r²SCAN, harmonic run on HgS₂Sr (space group #166), element: Sr finished: r2SCAN frequency of the lowest optical mode at Γ (imaginary modes shown as negative) = 67 cm^-1, highest q = 0 phonon frequency from the analytic part of the r2SCAN dynamical matrix = 374 cm^-1, r2SCAN frequency of the softest cell-doubling mode (imaginary shown as negative) = -11 cm^-1, largest imaginary phonon frequency (r2SCAN, given as negative, 0 if none) = -11 cm^-1, upper limit of the r2SCAN phonon spectrum = 416 cm^-1